near-interfacial interstitial C in a stack of nitrided SiO₂ on the polar faces of 4H-SiC, 2.2 Å into the amorphous SiO2 from interface 2, the C face, (000-1), of 4H-SiC against nitrided SiO2, bonded to 1 O + 1 Si at charge +2, bonded to 1 O + 2 Si at charge -2 by TASK (remark: one site in one model; a metastable level in HSE06; includes a wider rearrangement of the stack; not converged with the cell's size; the same calculation in HSE06 missed its lab check) -> transition level above valence band of 4H-SiC (+2/+1) 1.25 eV